Simulation summary

A surface Co atom (bonded to 9 Co, and to C of the adsorbate; level with the adsorbate-free surface's top heavy atom; one of 2 alike) beside reacted EtI (split into C2H5 (on Co) and I (on Co)) on clean Co(0001) (adsorption density 1.19 nm⁻²) was studied in RPBE ΔSCF on r2SCAN+rVV10 geometries (remark: its lab check passed, but had no case like this; other products may be lower; about the mean of a spin-split line), where its Co 2p3/2 CLS relative to the substrate component equals -0.12 eV.